Simulation summary

Within r2SCAN+U, orthorhombic GaCuCsF6 in Imma is found to have an average Bader volume per Cs atom of 36.9 Å3, an average Bader volume per Cu atom of 8.7 Å3, an average Bader volume per Ga atom of 6.4 Å3 and an average Bader volume per F atom of 14.1 Å3.
Within DFT (r2SCAN), cubic GaFeV6 in Pm-3 is found to have a Fermi-level DOS projected onto V 3d orbitals (per eV per V atom) of 0.71, a Fermi-level DOS projected onto Fe 3d orbitals (per eV per Fe atom) of 0.43, a Fermi-level DOS projected onto Ga 4s orbitals (per eV per Ga atom) of 0.015 and a Fermi-level DOS projected onto Ga 4p orbitals (per eV per Ga atom) of 0.096.
Within r2SCAN+rVV10, triclinic C18H14HgN4S2 in P-1 is found to have a computed energy gap of 1.69 eV.
Ti2VIr2CuAl2 in P-4m2 was studied in DFT (r2SCAN), where its density of electronic states at ε_F equals 0.23 per eV per atom.
GdPaRu2 in P4/mmm was studied in DFT (r2SCAN), where its imaginary dielectric function ε_2 (interband only) at 0.5 eV equals 87, its imaginary dielectric function ε_2 (interband only) at 0.75 eV equals 52, its imaginary dielectric function ε_2 (interband only) at 1 eV equals 30, its imaginary dielectric function ε_2 (interband only) at 1.25 eV equals 22, its imaginary dielectric function ε_2 (interband only) at 1.5 eV equals 21 and its imaginary dielectric function ε_2 (interband only) at 2 eV equals 21.
orthorhombic NiFe in Pmma was studied in DFT (r2SCAN), where its CIELAB lightness equals 83, its a* value equals -2, its CIELAB b* equals -1 and its C*_ab equals 2.
orthorhombic RuNiY6 in Pmc21 was studied in DFT (r2SCAN), where its intraband plasma frequency equals 1.47 eV, its RMS Fermi velocity equals 1.40 ×10⁵ m/s, its ρλ equals 34.9 ×10⁻¹⁶ Ω m², its minimum unscreened plasma frequency equals 1.39 eV, its plasma frequency along the direction where it is highest equals 1.61 eV and its ρλ product along the best axis equals 30.7 ×10⁻¹⁶ Ω m².
monoclinic Th8MgS17 in C2/m was studied in DFT (r2SCAN), where its minimum Mg–S interatomic distance equals 2.46 angstrom and its minimum Th–S interatomic distance equals 2.79 angstrom.
Within DFT (r2SCAN), tetragonal Ta2SiH in I4/mcm is found to have a volume of 12.4 A^3/atom.
monoclinic NpLiBr5 in C2/c was studied in r2SCAN+U, where its electron occupation of the 6d subshell per neptunium atom equals 2.2, its electron occupation of the 5f subshell per neptunium atom equals 3.8, its centroid of the occupied Np 5f PDOS (E_VBM = 0) equals -1.06 eV, its electron occupation of the 4p subshell per bromine atom equals 5.3 and its centroid of the occupied Br 4p PDOS (E_VBM = 0) equals -1.23 eV.
Within r2SCAN+U, monoclinic CuMnP2O8 in P21/m is found to have a volume of 12.1 A^3/atom.
tetragonal La2SrTe4 in I-42d was studied in r2SCAN with spin–orbit coupling, where its spin-splitting energy ΔE (VB) equals 0.00 meV, its CB spin splitting equals 0.00 meV and its conduction-band spin-splitting constant α equals 0.06 eV Å.
Within DFT (r2SCAN), triclinic Mn7Zr5 in P-1 is found to have a largest sphere-integrated spin magnetisation of 3.41 Bohr magnetons.
Ba2PdZn7 in P-4m2 was studied in DFT (r2SCAN), where its σ_abs/V for a small spherical nanoparticle in water at λ = 400–700 nm equals 24 μm²/μm³ and its σ_abs/V for a small spherical nanoparticle in water at λ = 700–1350 nm equals 4.1 μm²/μm³.
Within DFT (r2SCAN), GdAgSeS in P21 is found to have a m_e* at 19° from a of 0.38 m0 and an effective mass of electrons in the plane perpendicular to that direction of 0.49 m0.
Within DFT (r2SCAN), tetragonal Co4YB4 in P42/nmc is found to have a Fermi-level DOS projected onto Y 4d orbitals (per eV per Y atom) of 0.29, a Fermi-level DOS projected onto Co 3d orbitals (per eV per Co atom) of 0.55 and a Fermi-level DOS projected onto B 2p orbitals (per eV per B atom) of 0.17.
triclinic TlH2PO4 in P-1 was studied in DFT (r2SCAN), where its formation enthalpy equals -1.67 eV/atom.
Within hybrid DFT (HSE06), LiTiMoO4 in Cmcm is found to have a computed minimum direct band gap of 3.01 eV.
tetragonal Ag2Te in P4212 was studied in r2SCAN+rVV10, where its average Bader volume per Ag atom equals 21.1 Å3 and its average Bader volume per Te atom equals 33.7 Å3.
Y2Pt3Ge in R-3m was studied in DFT (r2SCAN), where its N(E_F) including spin-orbit coupling equals 0.34 per eV per atom.
tetragonal In4AgPt3Sr2 in P-4m2 was studied in DFT (r2SCAN), where its Fermi-level DOS projected onto Sr 4d orbitals (per eV per Sr atom) equals 0.46, its Fermi-level DOS projected onto Pt 5d orbitals (per eV per Pt atom) equals 0.27, its Fermi-level DOS projected onto Ag 4d orbitals (per eV per Ag atom) equals 0.054, its Fermi-level DOS projected onto In 5s orbitals (per eV per In atom) equals 0.071 and its Fermi-level DOS projected onto In 5p orbitals (per eV per In atom) equals 0.55.
C4H5O2N3 in P21 was studied in r2SCAN+rVV10, where its splitting of the top two valence bands equals 0.02 eV.
Within DFT (r2SCAN), tetragonal In4Pd in P4/mmm is found to have an elastic stiffness constant C11 of 83.2 GPa, an elastic stiffness constant C12 of 34.8 GPa, an elastic stiffness constant C13 of 49.1 GPa, an elastic stiffness constant C33 of 114 GPa, an elastic stiffness constant C44 of 5.3 GPa and an elastic stiffness constant C66 of 29.4 GPa.
Within DFT (r2SCAN), tetragonal AlCa2O4 in I4/mmm is found to have a saturation magnetization of 0.15 T and a spin polarization at the Fermi level of -96 %.